Q: What does r2SCAN give for orthorhombic TaSn2 (Fddd)?
A: The magnetic moment per atom is 0.00 μ_B/atom.